CoNi3 (Imm2), (100) surface, 3.7 Å film / HSE06 (remark: doubtful: the run may have ended in a false, metastable or unconverged electronic or spin state) / electron work function: 4.2 eV